DFT results

1. Al0.75Sc0.25N with 16.7% cation-site Y doping in the layered-hexagonal (h-BN-type) phase, layers held planar, epitaxially strained to the (0001) plane of the wurtzite phase at -1% biaxial strain, single Al28Sc12Y8N48 SQS: r²SCAN (remark: the same calculation in HSE06 missed its lab check) theoretical bandgap energy (counting any defect levels) 1.82 eV
2. amorphous Al2O3 with 7.2×10¹⁴ OH/cm², reaction O-H* + MoCp2H2 → O-MoH2(C5H5)* + CpH (MoCp2H2 = bis(cyclopentadienyl)dihydridomolybdenum), 1.11 nm² periodic slab, gas held at 10 Pa: transition-state theory on optB88-vdW//r2SCAN+rVV10 (remark: not checked against measurements; one patch of a glass that a learned potential made; the slab has a lower form) Arrhenius activation energy for product desorption into the gas phase at 250 °C 0.65 eV, log10 of the desorption rate constant of the gaseous product in s⁻¹ at 250 °C 11.5
3. gaseous TiCl4(CO), name: carbonyltetrachlorotitanium: binary-encounter-Bethe (BEB) theory on Hartree-Fock orbitals with an ωB97M-V threshold (remark: not checked against measurements; Hartree-Fock's electronic state may differ from DFT's) total electron impact ionisation cross-section at 12 eV 0.115 Å², total electron impact ionisation cross-section at 15 eV 1.37 Å², total electron impact ionisation cross-section at 20 eV 5.40 Å², total electron impact ionisation cross-section at 30 eV 11.1 Å², total electron impact ionisation cross-section at 50 eV 15.9 Å², total electron impact ionisation cross-section at 70 eV 17.0 Å²
4. solid Cd2(S2CNEt2)4, molecular crystal, space group P21/c, 2 formula units per primitive cell: PBE0-D4//rev-vdW-DF2 (remark: the same calculation in rev-vdW-DF2 missed its lab check on differences between like compounds; melting and decomposition are ignored; this method overstates metal-organics' vapor pressures, on average over tenfold) log₁₀(P_sat/Pa) at 25 °C -8.6, log₁₀(P_sat/Pa) at 200 °C 1.3, log₁₀(P_sat/Pa) at 250 °C 2.9, log₁₀(P_sat/Pa) at 300 °C 4.2, sublimation temperature at 1 Torr vapor pressure 497 K
5. aqueous cleavage of the Si-Si bond of Si(BH3⁻)(SiH3)(OH)-SiH3 (a cluster model of silicon with boron) by OH⁻, microsolvated by 3 extra waters, 1 mol/L etchant, associative route: LC-ωPBE-D3(BJ)/SMD//B3LYP-D4 (remark: this method missed its lab check; continuum solvation is poor at so high a charge) overall free-energy barrier ΔG‡ (25 °C, largest climb from the reactants or any earlier minimum) 86.4 kJ/mol, log10(k_Eyring/s⁻¹) per bond at 25 °C with 1 mol/L etchant -2.3
6. hydrogen-passivated silicon (110) surface, reaction GaCl3(g) + H* → GaCl2* + HCl(g) (exchange with a surface group; the two bonds swap partners) at a surface Si atom, cell cross-section 1.25 nm² parallel to the surface: r2SCAN+rVV10 (remark: not checked against measurements; a higher saddle may lie on the way; other bonds change too) Ea (relative to the adsorbed state) 1.45 eV, ETS relative to separated reactants 0.86 eV, Ea,rev (from adsorbed products) 0.84 eV, overall energy barrier including desorption (largest rise from any state to a later one) 1.45 eV
7. NiAl(110) slab, initially bare, with H surface coverage of 13.0 atoms per square nanometre, simulation cell with a 0.92 nm² cross-section parallel to the surface: rev-vdW-DF2//r2SCAN+rVV10 (remark: r2SCAN+rVV10 missed its lab check on level shifts) electronic work function 4.60 eV, work-function difference, modified minus unmodified surface -0.28 eV
8. RuAl [Pm-3m, No. 221], F on the Al site: r²SCAN (remark: not checked against measurements) formation energy relative to the most stable F site in the extreme Ru-rich limit, where a native defect has zero formation energy 1.66 eV, formation energy relative to the most stable F site in the extreme Al-rich limit, where a native defect has zero formation energy 3.56 eV, formation energy relative to the most stable F site, at the midpoint of the chemical potential range 2.61 eV
9. splitting of Al(CH3)3Cl* into co-products Al(CH3)2Cl* and CH3* on the (111) face of rhodium: harmonic transition-state theory on optB88-vdW//rev-vdW-DF2 (remark: the same calculation in rev-vdW-DF2 missed its lab check on barriers; a pose with a barely broken bond is lower; an earlier saddle may be higher) log10(kf/s⁻¹) at 200 °C 12.6, log10(kf/s⁻¹) at 300 °C 12.7, log10(kf/s⁻¹) at 400 °C 12.8
10. amorphous fluorinated silicon oxide (SiOF) with 7 at.% fluorine (simulation cell Si36F8O68), one Ne atom: PBE0-D3(BJ) on r2SCAN+rVV10 geometries (remark: not checked against measurements; the glass is a bond-switching model; in some cells the top is approximate, as no saddle converged) median Ea for permeation (highest transition state on the easiest route through the glass vs. the free gas, n = 5 cells) 0.30 eV, median migration energy Em of 5 model cells (deepest site to the peak of the lowest-barrier path across the glass) 0.38 eV
11. monoclinic HfO2, pair made of La on the Hf site and an O vacancy, O site with 3 Hf ligands, mean bond length 2.08 Å, net spin moment 0 μB when the charge is -1 and 1 μB when it is -2: HISS (remark: such values missed their lab check) E(q = -1, Req of q = -2) − E(q = -1, Req of q = -1) 0.88 eV, HR factor, q = -1, starting at the q = -2 geometry 22, effective phonon frequency ħΩ for charge state -1 in the -1/-2 configuration coordinate diagram 33 meV, E(q = -2, Req of q = -1) − E(q = -2, Req of q = -2) 0.79 eV, HR factor, q = -2, starting at the q = -1 geometry 19, effective phonon frequency ħΩ for charge state -2 in the -1/-2 configuration coordinate diagram 32 meV
12. the gas-phase dissociative electron attachment e⁻ + NbF3Cl2 → NbF3Cl + Cl⁻: ωB97M-V//ωB97X-D3(BJ) (remark: not checked against measurements) Eth (thermochemical, 0 K) -0.24 eV
13. the gas-phase dissociation PhNHMe → C6H6N (SMILES [NH]c1ccccc1) + CH3, parent molecule: N-methylaniline: r2SCAN-D4//ωB97X-D3(BJ) (remark: not checked against measurements) bond dissociation energy at 0 K 2.76 eV
14. O⁻ + MoOClI⁺ ion-pair channel of gas-phase MoO2ClI under electron impact: r2SCAN-D4//ωB97X-D3(BJ) (remark: not checked against measurements) Eth (thermochemical, 0 K) 13.52 eV
15. slab model of the monoclinic Hf0.5Zr0.5O2 (001) surface (P21/c, free-standing, 6 cation layers), Hf/Zr alternating plane by plane, after adsorption of 1 HCl per side per 27 Å² cell: r2SCAN+rVV10 (remark: not checked against measurements; sensitive to the arrangement of H; the k-mesh can miss a band edge) electron affinity χ referenced to the bulk CBM on the side with the higher vacuum level 3.81 eV, electron affinity E_vac − EC (bulk EC, lower of the two faces' vacuum levels) 3.13 eV
16. ZrB2 [P6/mmm, No. 191], migration of the Co interstitial: r²SCAN (remark: not checked against measurements) Em in the (001) plane 1.58 eV, migration barrier in all three dimensions 1.81 eV, ΔE (true interstitial − most stable form, on a host atom's site) 0.89 eV, interstitial migration energy Em along a path that never takes a substitutional site 0.69 eV
17. reaction cyclo[C(CH2CH3)CH2CH2CHCH]* → EtCpH* + H* on Si-terminated NiSi2(111), EtCpH: 1-ethylcyclopentadiene: harmonic transition-state theory on rev-vdW-DF2 (remark: this method missed its lab check on barriers; the barrier may be too low, as DFT didn't follow the whole path) log10(kf/s⁻¹) at 200 °C 1.7, log10(kf/s⁻¹) at 300 °C 3.6, log10(kf/s⁻¹) at 400 °C 5.0, log10 of the reverse rate constant in s⁻¹ at 300 °C, per site at unit coverages 5.5
18. adsorbate-free GaN(11-20), reaction Mg(C5H5)2(g) → MgC5H5* + C5H5* (dissociative adsorption; MgC5H5 goes to the Ga atom and C5H5 to the N atom) at two top atoms that surface each other across a trough (bare Ga and bare N), cell cross-section 1.14 nm² parallel to the surface: rev-vdW-DF2//r2SCAN+rVV10 (remark: not checked against measurements) energy of adsorption before reaction, with negative values for bound states -1.62 eV
19. IrPdB [Fdd2, No. 43], r2SCAN-relaxed structure, c < a < b: LAK + Boltzmann transport with a constant mean free path (remark: the same calculation in r2SCAN missed its lab check) weak-field ordinary Hall coefficient at 295 K with the magnetic field along the a axis -4.87 ×10⁻¹⁰ m³/C, ordinary Hall coefficient R0 at 295 K in a weak field parallel to b (negative for electron-like carriers) -0.953 ×10⁻¹⁰ m³/C, initial slope dρ_H/dB of the ordinary Hall resistivity at 295 K for B ∥ c (negative if electron-like) 1.13 ×10⁻¹⁰ m³/C, ordinary ⟨RH⟩ (295 K, B → 0, orientation average) -1.57 ×10⁻¹⁰ m³/C
20. reaction Hf(NCO)4(g) + e⁻ → Hf(NCO)3⁺(g) + NCO(g) + 2e⁻: PBE0-D3(BJ)//ωB97X-D3(BJ) (remark: not checked against measurements) Eth (thermochemical, 0 K) 12.65 eV
21. wurtzite AlN with Zn on 4.17% of the cation sites and Ge on 4.17% of the cation sites, stress-free, one quasi-random Al44Zn2Ge2N48 cell: DFT-LDA (remark: the same calculation in r2SCAN+rVV10 missed its lab check) ε∞,⊥ 4.57, electronic dielectric constant along [0001] 4.79
22. β-Si3N4, C in an interstitial position, charge +3, spin 1/2, about Cs symmetry, nucleus: Si with 4 N at 1.70 to 1.86 Å, 2.83 Å from the atom with the most spin, mean of 2 alike: PBEsol on HSE06 geometries ∫(ρ↑ − ρ↓) dV over the atom's Voronoi cell 0.013 electrons
23. β-Ga2O3 [C2/m, No. 12], As on the O site, three-coordinate oxygen site (two Ga_tet neighbors), defect charge -1, As relaxed off-center, electron–phonon scattering not included, 1 × 10²⁰ defects per cm³, isotropic average: r2SCAN + T-matrix and Boltzmann transport (remark: this method missed its lab check on dopants that give free carriers) κL (300 K, defect mass perturbation only) 17.6 W/m-K
24. wurtzite Al0.75Sc0.25N with La on 8.33% of the cation sites, (0001) film at +1% biaxial strain, one quasi-random Al32Sc12La4N48 cell: r2SCAN+rVV10 effective CN of Al 3.9, mean bond length around Al 1.920 Å, effective CN of La 4.1, mean bond length around La 2.335 Å, effective CN of Sc 4.0, mean bond length around Sc 2.103 Å
25. gaseous Mg(NH2)2, name: diamidomagnesium: ωB97X-D3(BJ) central atom–ligand distance d(Mg–N) 1.891 Å, N-Mg-N bond angle 180 deg
26. amorphous indium gallium oxide with an atomic In:Ga ratio of 2:1, O atom (bonded to 3 In and 1 Ga; 2.78 Å from the defect) at an O vacancy holding one H (charge +1; as H on metal; the missing O was bonded to 1 In and 2 Ga; nearest metals Ga at 2.1 Å, Ga at 2.5 Å, In at 3.1 Å, Ga at 3.2 Å and Ga at 3.6 Å): HSE06 on r2SCAN geometries (remark: such values missed their lab check; a learned potential made the glass) C_Q (e²qQ/h) of ¹⁷O 2.68 MHz
27. a-InGaZnO4 at a low density of 5.53 g/cm³, Ga atom (bonded to 5 O; 3.76 Å from the defect) at an O vacancy holding one H (charge +1; as H on metal; the missing O was bonded to 1 Ga and 3 Zn; nearest metals Ga at 1.9 Å, Zn at 2.1 Å, Zn at 2.7 Å, Zn at 3.3 Å and Zn at 3.4 Å): r²SCAN (remark: such values missed their lab check; a learned potential made the glass) ⁷¹Ga quadrupolar coupling constant C_Q -11.0 MHz, electric field gradient asymmetry parameter 0.38
28. Ir substituting for one Si atom in the top layer of the Ni/Si-terminated NiSi(111) surface, lattice parameters b < a < c, Ir moves off the lattice site on relaxation: RPBE on rescaled rev-vdW-DF2 geometries (remark: the same calculation in rev-vdW-DF2 missed its lab check on pure metals; a host atom moved far off its site) Ir_Si defect formation energy with chemical potentials from solid Ir and solid Si 0.88 eV, seg. energy (ref. like site at depth 4.9 Å, negative favors this site) -1.03 eV
29. the gas-phase dissociation Si(OEt)2 → Si(OEt) + OEt: B2GP-PLYP-D3(BJ)//ωB97X-D3(BJ) (remark: not checked against measurements; a structure keeps a stray imaginary mode) bond dissociation energy at 0 K 4.74 eV
30. gaseous ZnH(OEt), name: ethoxohydridozinc: binary-encounter-Bethe (BEB) theory on Hartree-Fock orbitals with an ωB97M-V threshold (remark: not checked against measurements) maximum total electron-impact ionization cross section 9.99 Å², energy of the electron-impact ionisation cross-section maximum 84 eV
31. loss of one O atom from adsorbed WOBr2 to the W(110) surface, leaving WBr2* and O*: harmonic transition-state theory on RPBE//rev-vdW-DF2 log10(kf/s⁻¹) at 200 °C 10.5, log10(kf/s⁻¹) at 300 °C 10.8, log10(kf/s⁻¹) at 400 °C 11.0, log10 of the reverse rate constant in s⁻¹ at 300 °C, per site at unit coverages 1.9
32. SiC [P63mc, No. 186], one Sb atom replacing one Si atom at the (5,3)-type triple Shockley SF on (0001), polytype 4H, Zhdanov indices listed towards the silicon face, defect charge +1, with respect to its bulk h site on whichever side of the polar fault is lower in energy: r2SCAN (VASP) (remark: not checked against measurements; uncertain by about 0.01 eV from the potential step across the fault) site energy E_site in cubic (ABC) stacking at a distance of 0.9 Å from the central plane of the fault in the anion-face direction 0.187 eV, site energy ΔE in a hexagonal (h) stacking environment, 1.6 Å from the centre of the planar defect towards the cation-terminated face 0.194 eV, site energy E_site in cubic (ABC) stacking at a distance of 3.5 Å from the central plane of the fault in the anion-face direction 0.117 eV, E_site at d = 4.1 Å from the fault center (cation-face side, cubic layer) 0.211 eV, site energy E_site in cubic (ABC) stacking at a distance of 13.5 Å from the central plane of the fault in the anion-face direction 0.025 eV